With DFT (r2SCAN), we obtain for interstitial H near the interface of HfO2/SiO2 on Si0.5Ge0.5(001) strained to Si (3.0 Å into the amorphous SiO2 from interface 2, the first interface of SiO2 with HfO2, bonded to 1 O at charge +1, bonded to 1 Si at charge -1) (remark: one site in one model; shallow levels aren't counted) a charge state stable throughout the band gap of Si0.5Ge0.5 of -1 e.

With TASK, we obtain for an O vacancy near the interface of SiO2 on Si0.5Ge0.5(001) at the in-plane lattice constant of Si (2-coordinated site (all Si) in amorphous SiO2, 5.6 Å away from interface 2) (remark: one site in one model; shallow levels aren't counted) a charge state stable throughout the band gap of Si0.5Ge0.5 of 0.00 e.